First-principles data

* monoclinic Ni3Co7 in C2/m: GGA-PBEsol formation energy per atom 0.0 eV per atom
* monoclinic C2H2Cl4 in P21/c: r²SCAN (remark: doubtful) direction-averaged hole mass mh (harmonic mean) 3.078 m_0